Calculations on Zn on Al's site next to a vacancy of Al in α-Al2O3 (R-3c) (charge -1, spin 3/2, about C1 symmetry, nucleus: O with 3 Al at 1.87 to 1.93 Å, 3.26 Å from the atom with the most spin) with HSE06 (remark: the ground state is unsure) yield a ¹⁷O principal hyperfine coupling constant (smallest in magnitude) of 24.1 MHz, a principal component of A(¹⁷O) with the second-largest magnitude of 24.2 MHz, an oxygen-17 hyperfine interaction tensor eigenvalue farthest from zero of -97.7 MHz and a core correction A_1c to the ¹⁷O Fermi-contact hyperfine coupling of 34.0 MHz. Calculations on a Ga-on-Zn antisite complexed with a Li atom occupying a Zn lattice site in InGaZnO4 (#10) (Ga and Zn ordered in rows, charge +1, spin 1/2, about C1 symmetry, nucleus: O with 2 Ga at 1.85 to 2.12 Å and 2 Zn at 2.05 to 2.06 Å, 2.62 Å from the atom with the most spin) with HSE06 yield a ¹⁷O principal hyperfine coupling constant (smallest in magnitude) of 3.72 MHz, a principal component of A(¹⁷O) with the second-largest magnitude of 3.93 MHz, an oxygen-17 hyperfine interaction tensor eigenvalue farthest from zero of -31.6 MHz and a core correction A_1c to the ¹⁷O Fermi-contact hyperfine coupling of 9.83 MHz. With HSE06, we obtain for a Ca atom occupying a Hf lattice site complexed with a Nb atom occupying a Hf lattice site in baddeleyite-type HfO2 (charge -2, spin 1/2, about C1 symmetry, nucleus: O with 1 Hf at 1.98 Å, 1 Nb at 1.99 Å and 1 Ca at 2.33 Å, 1.99 Å from the atom with the most spin) a ¹⁷O principal hyperfine coupling constant (smallest in magnitude) of -7.24 MHz, a principal component of A(¹⁷O) with the second-largest magnitude of 8.24 MHz, an oxygen-17 hyperfine interaction tensor eigenvalue farthest from zero of 10.1 MHz and a core correction A_1c to the ¹⁷O Fermi-contact hyperfine coupling of 2.31 MHz. With HSE06, we obtain for a N atom occupying an O lattice site complexed with H in an interstitial position in MgO (#225) (charge -1, spin 1/2, about Cs symmetry, nucleus: O with 1 H at 1.98 Å and 6 Mg at 2.05 to 2.19 Å, 1.98 Å from the atom with the most spin) (remark: this charge is never the stable one) a ¹⁷O principal hyperfine coupling constant (smallest in magnitude) of -54.7 MHz, a principal component of A(¹⁷O) with the second-largest magnitude of -54.7 MHz, an oxygen-17 hyperfine interaction tensor eigenvalue farthest from zero of -101 MHz and a core correction A_1c to the ¹⁷O Fermi-contact hyperfine coupling of 11.8 MHz. With HSE06, we obtain for a Si vacancy in HfSiO4 (#141) (charge +2, spin 2, about Cs symmetry, nucleus: O with 1 Si at 1.86 Å and 2 Hf at 2.28 to 2.30 Å, 4.56 Å from the atom with the most spin, mean of 2 alike) (remark: a lower, rearranged state exists; the state is in doubt) a ¹⁷O principal hyperfine coupling constant (smallest in magnitude) of 18.4 MHz, a principal component of A(¹⁷O) with the second-largest magnitude of 19.5 MHz, an oxygen-17 hyperfine interaction tensor eigenvalue farthest from zero of -75.9 MHz and a core correction A_1c to the ¹⁷O Fermi-contact hyperfine coupling of 27.4 MHz. With HSE06, we obtain for Ta on Hf's site in HfZrO4 (Pc) (polar orthorhombic phase, Hf and Zr in alternate (001) planes, charge -1, spin 1, about C1 symmetry, nucleus: O with 2 Zr at 2.03 to 2.17 Å and 1 Hf at 2.10 Å, 3.57 Å from the atom with the most spin) a ¹⁷O principal hyperfine coupling constant (smallest in magnitude) of -4.28 MHz, a principal component of A(¹⁷O) with the second-largest magnitude of -4.42 MHz, an oxygen-17 hyperfine interaction tensor eigenvalue farthest from zero of -7.54 MHz and a core correction A_1c to the ¹⁷O Fermi-contact hyperfine coupling of 0.65 MHz. With HSE06, we obtain for a Mg atom occupying a Zr lattice site complexed with a Ta atom occupying a Zr lattice site in baddeleyite (ZrO2) (charge -2, spin 1/2, about C1 symmetry, nucleus: O with 1 Zr at 1.98 Å, 1 Ta at 2.00 Å and 1 Mg at 2.16 Å, 2.0 Å from the atom with the most spin) a ¹⁷O principal hyperfine coupling constant (smallest in magnitude) of 0.94 MHz, a principal component of A(¹⁷O) with the second-largest magnitude of 7.80 MHz, an oxygen-17 hyperfine interaction tensor eigenvalue farthest from zero of 8.99 MHz and a core correction A_1c to the ¹⁷O Fermi-contact hyperfine coupling of -0.34 MHz. Calculations on an As atom occupying a Ge lattice site complexed with an O vacancy in rutile GeO2 (charge 0, spin 1/2, about Cs symmetry, nucleus: O with 3 Ge at 1.86 to 1.96 Å, 1.96 Å from the atom with the most spin, mean of 2 alike) with HSE06 (remark: this charge is never the stable one) yield a ¹⁷O principal hyperfine coupling constant (smallest in magnitude) of -77.9 MHz, a principal component of A(¹⁷O) with the second-largest magnitude of -78.2 MHz, an oxygen-17 hyperfine interaction tensor eigenvalue farthest from zero of -104 MHz and a core correction A_1c to the ¹⁷O Fermi-contact hyperfine coupling of 5.57 MHz.